{"formula": "AgNi2Si", "sg": "P4/mmm", "xc": "DFT (PBEsol)", "average DOS within approximately ±0.2 eV of the Fermi level [states/eV per atom]": 0.402, "average vF [10⁵ m/s]": 5.450, "G_VRH [GPa]": 65.58, "Hill Young's modulus EH [GPa]": 175.0, "C11 [GPa]": 259.5, "C12 [GPa]": 145.8}
{"formula": "PtRh2(100)", "sg": "I4/mmm", "case": "t_film = 5.4 Å", "xc": "hybrid DFT (HSE06)", "work function φ [eV]": 5.0}